Li2RbSeCl (I4mm, no. 107) by r²SCAN => enthalpy of formation -1.70 eV atom⁻¹
Ti3NbPt2 (P4/mmm) by GAM => density of states within about 0.4 eV of the Fermi energy 1.300 states/eV per atom
Sr2RbO6I (R-3, no. 148) by SevenNet-l3i5 (machine-learned potential) => V/N 17.3 A^3/atom
MgGa2S4 (P-42m) by PBEsol => Voigt–Reuss–Hill shear modulus 23.07 GPa, polycrystalline Young's modulus (Hill) 59.65 GPa, elastic constant C11 73.09 GPa, elastic constant C12 54.19 GPa, elastic constant C13 31.20 GPa
NbWC (P-3m1, no. 164) by HSE06 => theoretical VBM–CBM gap 0.00 eV
Mg3NSb (Pm-3m, no. 221), biaxially strained by -1.6% in the (001) plane by LAK => V/N 16.1 A^3/atom
In4NAs2P (R3m) by PBEsol => enthalpy of formation 0.01 eV atom⁻¹
Sn2MgBeSb4 (I-42m, no. 121) by TASK => theoretical VBM–CBM gap 0.23 eV
In2LaKI5Cl (P1, no. 1) by PBEsol => incompressibility 11 GPa
Al2InNiZn2Ti3 (Amm2, no. 38) by PBEsol (remark: without LO-TO splitting) => highest Γ-point phonon frequency 317 cm-1
keutschite (Cu2AgAsS4) by r²SCAN (remark: without LO-TO splitting) => highest Γ-point phonon frequency 345 cm-1
MnIrCaSi2 (I-4m2, no. 119) by HSE06 (remark: without LO-TO splitting) => highest Γ-point phonon frequency 386 cm-1
TaRuAl (P-62m) by SevenNet-0 (machine-learned potential) => minimum optical phonon frequency ω_min at the Γ point (imaginary modes negative) 48.69 cm-1
CaMg2P2O8 (P-3), on the lattice of SrMg2P2O8 by PBEsol => minimum optical phonon frequency ω_min at the Γ point (imaginary modes negative) 90.90 cm-1, mean high-frequency relative permittivity 2.499, static refractive index n(0) averaged over directions 1.581, n_e − n_o 0.004
InHf4 (Immm, no. 71) by r²SCAN => lattice parameter a 3.287 Å, lattice parameter b 4.306 Å, unit-cell parameter c 15.67 Å, crystal density 12.41 g cm⁻³, ⟨d_NN⟩ 3.071 Å, mean interatomic distance between hafnium and its 12 nearest neighbouring atoms 3.154 Å
HgO (R3m) by r²SCAN (remark: doubtful: two programs disagree under PBEsol) => unit-cell parameter c 25.20 Å